{"compound": "In2Al4N3P3", "space_group": "Cm, No. 8", "method": "HSE06 hybrid DFT", "enthalpy of formation [eV per atom]": -0.6}
{"compound": "RbAgZrF6", "space_group": "P312, No. 149", "method": "DFT-LDA", "remark": "doubtful: it relaxed to a cell whose proportions differ from the given one's by over 8%", "enthalpy of formation [eV per atom]": -3.3}
{"compound": "CaMg3Sc2Ag6", "space_group": "I4mm, No. 107", "method": "PET-OMAD-S (machine-learned potential)", "enthalpy of formation [eV per atom]": -0.3}
{"compound": "Sr2CaF6", "space_group": "Immm, No. 71", "method": "AM05", "remark": "doubtful: it includes the strain energy of another functional's geometry", "enthalpy of formation [eV per atom]": -3.9}
{"compound": "Be5Cu", "space_group": "F-43m", "method": "DFT-LDA", "enthalpy of formation [eV per atom]": -0.1}
{"compound": "Na3SbTe3", "space_group": "R3m", "method": "MACE-MPA-0 (machine-learned potential)", "remark": "doubtful: it relaxed to a cell whose proportions differ from the given one's by over 8%", "enthalpy of formation [eV per atom]": -0.6}
{"compound": "Sc3Y2Al2N7", "space_group": "R-3m", "method": "PET-OMat-S (machine-learned potential)", "enthalpy of formation [eV per atom]": -1.6}
{"compound": "ordered ScGa0.5Al0.5", "space_group": "Pmma, No. 51", "method": "AM05", "remark": "doubtful: it includes the strain energy of another functional's geometry", "enthalpy of formation [eV per atom]": -0.5}
{"compound": "Ba4Zn", "space_group": "I4/m, No. 87", "method": "PET-OMAD-S (machine-learned potential)", "enthalpy of formation [eV per atom]": 0.0}
{"compound": "CsAcTe2", "space_group": "P6_3/mmc, No. 194", "method": "r2SCAN meta-GGA", "enthalpy of formation [eV per atom]": -1.8}
{"compound": "NbRuB", "space_group": "P-62m, No. 189", "method": "MACE-MPA-0 (machine-learned potential)", "enthalpy of formation [eV per atom]": -0.5}
{"compound": "HgMn4S2Te3", "space_group": "R3m", "method": "r2SCAN meta-GGA", "remark": "not the ground state", "enthalpy of formation [eV per atom]": -0.6}